Q: What does DFT (r2SCAN) give for cubic Cr3SnC (Pm-3m, No. 221)?
A: The site magnetic moment (max.) is 2.46 Bohr magnetons, the spontaneous magnetization is 0.00 T, the modulus of the electron spin polarization P(E_F) is 0.0 % and the magnetic energy difference ΔE = E_other − E_FM (lowest-energy other order) is -29.8 meV per magnetic atom.

Task: estimate the DFT (r2SCAN) result for orthorhombic Na5VO4(SO4) (Pmn21, No. 31).
Answer: net spin moment 0.00 μ_B/atom

Task: estimate the DFT (r2SCAN) result for hexagonal MnIrSi (P-62m, No. 189).
Answer: V/N 14.0 A^3/atom

Task: estimate the r2SCAN+U result for Sr2Co3O8 (P-1).
Answer: E_f -1.68 eV per atom